Simulation summary

formula; space group; functional; remark; energy of mixing from Rb2PdSSe and K2PdSSe in the Cm structure [meV/atom]
K₃Rb₅Pd₄S₄Se₄; #1; HSE06; doubtful: it includes the strain energy of another functional's geometry; 2.461